Simulation summary

Task: estimate the DFT-PBEsol result for Pb₄SnSe₅ [I4/mmm] (biaxially strained by +0.8% in the (001) plane).
Answer: atomic volume 28.4 Å3/atom

Task: estimate the DFT-r2SCAN result for Ag₅CuSn₂ [Pm] (under uniaxial strain of -1% in the [010] direction).
Answer: longest Cu bond length in the first coordination shell 3.116 Å and mean lateral strain ε_lat 0.402 %

Task: estimate the DFT-r2SCAN result for TaNbO₅ [Cm] (biaxially strained by -0.75% in the (001) plane).
Answer: conduction-band effective mass 0.80 mₑ

Task: estimate the SevenNet-l3i5 (machine-learned potential) result for Pd6GeSi5 [P4mm] (remark: without LO-TO splitting).
Answer: highest Γ-point phonon frequency 364 1/cm